DFT results

harmonic transition-state theory on RPBE//rev-vdW-DF2 run on RuH(PF3)2* fragmentation step giving RuH(PF3)* + PF3* on a RuAl(110) slab with an Al/Ru mixed termination (remark: a ligand is bound by another atom than usual) finished: log10(k_rev/s⁻¹) at 300 °C, per site at unit coverages = 4.0
harmonic transition-state theory on rev-vdW-DF2 run on reaction Si3H8* + Br* → SiH3SiH2SiH2* + HBr* on Si-terminated tetragonal MoSi2(112) precovered with 6.5 Br per nm², lateral cell area: 1.24 nm² (remark: this method missed its lab check on clean surfaces' barriers; the surface itself rearranges; the layer rearranges into a higher form than its reference, and a lower one may exist; the layer has a lower arrangement that the search missed; the barrier may be too high, as the path starts above the reactants' lowest state) finished: log10(k_rev/s⁻¹) at 300 °C, per site at unit coverages = -0.1
harmonic transition-state theory on r2SCAN+rVV10//rev-vdW-DF2 run on the reaction SiH3Cl* → SiH2Cl* + H* on Si-terminated IrSi(011) (axes b < a < c) precovered with 8.9 Cl per nm², 1.57 nm² cell (remark: the same calculation in rev-vdW-DF2 missed its lab check on clean surfaces' barriers; the layer rearranges into a higher form than its reference, and a lower one may exist; the saddle has no imaginary mode on a rigid slab; DFT didn't follow the whole path) finished: log10(k_rev/s⁻¹) at 300 °C, per site at unit coverages = -4.2
harmonic transition-state theory on rev-vdW-DF2 run on reaction Si2H6* → 2 SiH3* on Co/Si-terminated CoSi(100) precovered with 1.9 (Cp) per nm², lateral cell area: 1.56 nm² (remark: this method missed its lab check on clean surfaces' barriers) finished: log10(k_rev/s⁻¹) at 300 °C, per site at unit coverages = 5.0, log10(reaction probability per collision from the gas) at 300 °C, site blocking by the layer ignored = 0.0